Simulation summary

* tetragonal NbRuRhAl [P4mm]: PET-MAD-S 1.6 (machine-learned potential) G_VRH 57.73 GPa, Hill Young's modulus E_H 157.6 GPa, elastic constant C11 219.2 GPa, elastic constant C12 162.7 GPa, elastic constant C13 185.0 GPa, elastic constant C33 284.6 GPa
* orthorhombic Al₆As₅Sb [Pmm2]: PET-OMat-S+D3(BJ) (machine-learned potential) G_VRH 37.33 GPa, Hill Young's modulus E_H 94.96 GPa, Voigt-Reuss-Hill Poisson ratio ν_VRH 0.272, Vickers hardness (empirical model) 5.637 GPa, longitudinal acoustic velocity (polycrystalline average) 5.573 km/s, polycrystalline transverse sound velocity 3.120 km/s
* tetragonal Y₃Au₂Ga [P4/mmm]: PET-MAD-S 1.6 (machine-learned potential) G_VRH 29.20 GPa, Hill Young's modulus E_H 77.33 GPa, elastic constant C11 103.2 GPa, elastic constant C12 55.90 GPa, elastic constant C13 56.29 GPa, elastic constant C33 117.3 GPa
* tetragonal TiPt₆Pd [P4/mmm]: MACE-MPA-0 (machine-learned potential) G_VRH 82.13 GPa, Hill Young's modulus E_H 221.0 GPa, elastic constant C11 350.8 GPa, elastic constant C12 150.5 GPa, elastic constant C13 206.7 GPa, elastic constant C33 316.4 GPa
* tetragonal TaNbW₃ [I4mm]: SevenNet-l3i5 (machine-learned potential) G_VRH 66.33 GPa, Hill Young's modulus E_H 183.6 GPa, elastic constant C11 342.9 GPa, elastic constant C12 222.1 GPa, elastic constant C13 222.8 GPa, elastic constant C33 351.9 GPa
* Ag2HfWO6 [R-3]: PET-OMAD-S (machine-learned potential) G_VRH 65.81 GPa, Hill Young's modulus E_H 176.2 GPa, elastic constant C11 282.4 GPa, elastic constant C12 128.6 GPa, elastic constant C13 145.0 GPa, elastic constant C33 238.1 GPa
* NbPtGa [F-43m]: PET-OMAD-S (machine-learned potential) G_VRH 65.49 GPa, Hill Young's modulus E_H 173.5 GPa, elastic constant C11 227.1 GPa, elastic constant C12 134.0 GPa, elastic constant C44 82.33 GPa, Voigt-Reuss-Hill Poisson ratio ν_VRH 0.325
* hexagonal LiMgP [P6₃mc]: PET-OMat-S (machine-learned potential) G_VRH 30.18 GPa, Hill Young's modulus E_H 74.50 GPa, elastic constant C11 105.6 GPa, elastic constant C12 34.26 GPa, elastic constant C13 22.78 GPa, elastic constant C33 65.00 GPa